Calculated properties

trigonal NaIrS2 [P-3m1] by HISS -> elastic constant C13 40.14 GPa, elastic constant C33 107.7 GPa, elastic constant C44 29.91 GPa, Poisson's ratio (Hill average) 0.267, longitudinal speed of sound in a polycrystal 4.743 km/s, transverse speed of sound in a polycrystal 2.673 km/s